DFT results

compound & space group & method & ΔE (vs. P6322 phase) [meV per atom] \\
\hline
stishovite (silica) & P4$_{2}$/mnm, No. 136 & SevenNet-l3i5 (machine-learned potential) & 194.9 \\